We ran PBE0-D3(BJ)/SMD//B3LYP-D4 on the aqueous cleavage of the Sn-O bond of Sn(OH)3-OSn(OH)2CH3 (a cluster model of a tin-oxo resist) by HF2⁻ (3 further explicit waters, etchant at 1 mol/L, a path on which the metal first binds the new group) (remark: this method missed its lab check; the change with temperature is unreliable; the metal has fewer neighbors than in many solids, so may react far more easily than its film; the metal may hold too few waters; ωB97M-V's barriers on metals are below measured ones; forms with a further bridge, which can be much lower, were left out) and found that its log10 of the pseudo-first-order Eyring rate constant per bond in s⁻¹ at 80 °C and 1 mol/L etchant is 6.5.

When the reaction Hf(C2H5)* + 3 F* → Hf vacancy + HfF3(C2H5)(g) at a top Hf atom (originally bonded to 6 F) on HfF4(-111) (1.78 nm² cell) is calculated with RPBE//r2SCAN+rVV10 (remark: not checked against measurements), the E_des of the etch product is 0.71 eV.

We ran r2SCAN + T-matrix on an As atom occupying a N lattice site (AsN) in wurtzite indium mononitride (neutral) (remark: not checked against measurements) and found that its frequency of the lowest phonon-scattering resonance, sharp or broad, determined from scattering phase shifts is 2.0 THz.

We ran rev-vdW-DF2 on the reaction Ni(CH2CHCH2)(Cp)* → Ni(CH2CHCH2)* + (Cp)* on Ni-terminated δ-Ni2Si(100) (axes b < a < c) precovered with 1.9 CH2CHCH2 per nm² (1.05 nm² cell) (remark: this method missed its lab check on clean surfaces' barriers; the layer rearranges into a higher form than its reference, and a lower one may exist; an adsorbate's ring lies on the surface, and has nearly left its metal) and found that its activation energy (E_a) relative to the adsorbed reactant state is 0.21 eV.

We ran r²SCAN on a Ge atom occupying a W lattice site (GeW) in tungsten mononitride [Pm-3m] (rich limits set by the pure elements or spontaneous vacancies, ignoring other compounds) (remark: not checked against measurements) and found that its heat of solution of bulk germanium at the W-rich limit is 4.13 eV and its heat of solution of bulk germanium at the N-rich limit is 3.17 eV.

When the reaction Al(CH3)I2* → Al(CH3)I* + I* on Mo(110) is calculated with r2SCAN+rVV10//rev-vdW-DF2 (remark: the same calculation in rev-vdW-DF2 missed its lab check), the energy of the activated complex relative to the reactant in the gas phase is -4.34 eV.

When the reaction [ReO3(OH)(H2O)] + C6H8O7 ⇌ [ReO2(C6H6O7)(OH)(H2O)] + H2O in aqueous solution (ligand, in any protonation state: citrate) is calculated with r2SCAN-D4/SMD//B3LYP-D4 with 12 explicit outer waters (remark: not checked against measurements, and ωB97M-V/SMD's mean absolute error on binding constants is 2.5 log units; a species may have a lower form), the base-10 logarithm of the equilibrium constant at 25 °C is 1.8.

We ran r2SCAN+rVV10 with HSE06 band edges on a Mn interstitial defect (Mn_i) in wurtzite cadmium(II) selenide [P63mc] (remark: a lower state may be missing; spin-orbit coupling matters here, and is left out; less sure for a partly filled d or f shell) and found that its (2+/+) CTL above the VBM is 1.49 eV and its (2+/+) CTL below the CBM is 0.09 eV.

We ran r2SCAN+rVV10 on the band of the O-H stretch of hydrogen-bonded OH bonded to Si (the 3rd highest in wavenumber of 3 such; one mode per cell) at the reacting site after the step O-H* + Si(nPr)(OMe)3 → O-Si(OMe)3* + C3H8 on hydroxylated α-cristobalite SiO2(101) (single silanols, 4.9 OH/nm²) (1.6 nm² cell) (remark: such values missed their lab check in r2SCAN+rVV10; the product may have lower forms; rough for a hydrogen-bonded group) and found that its Morse-corrected vibrational frequency is 3071 cm⁻¹.

When the reaction Rh(acac)(CO)2* → Rh(CO)2* + acac* on Rh(211) precovered with 1.7 acac per nm² (1.78 nm² cell, acac: acetylacetonate) is calculated with r2SCAN+rVV10//rev-vdW-DF2 (remark: the same calculation in rev-vdW-DF2 missed its lab check on clean surfaces' barriers; any barrier to entering the layer is left out; the slab's lower magnetic state isn't used), the energy of the activated complex relative to the reactant in the gas phase is -3.23 eV.

When an O atom (bonded to 3 Ga; 3.77 Å from the defect) at interstitial H (charge -1; as a hydroxyl; nearest metals Ga at 2.4 Å, Ga at 2.4 Å, Ga at 2.5 Å, Ga at 3.0 Å and Ga at 3.2 Å) in amorphous Ga2O3 (a-Ga2O3) is calculated with r²SCAN (remark: not checked against measurements; a learned potential made the glass; metals trap two of the electrons; without the cell's charged background, about 0.2 eV higher per unit of positive charge; with the core hole its sign may differ), the initial-state chemical shift of the O 1s binding energy from its mean in the defect-free film is 0.49 eV and the defect-induced initial-state shift in the O 1s binding energy of the same atom is -0.16 eV.

When a surface O atom (bonded to 3 Zr, and to Zn of the adsorbate; 0.3 Å below the adsorbate-free surface's top heavy atom) beside the adsorbed product of the step ZnEt* → Zn* + Et* (earlier: ZnEt2 dissociates at its bond to Et) on bare (-111) surface of monoclinic ZrO2 (coverage 0.75 per nm²) is calculated with HSE06 ΔSCF on r2SCAN+rVV10 geometries (remark: its lab check passed, but had no case like this; the product may have lower forms), the E_B(O 1s) (adsorbate-free surface E_vac = 0, calibrated to one experimental line) is 535.35 eV and the O 1s BE shift from the substrate signal is 0.17 eV.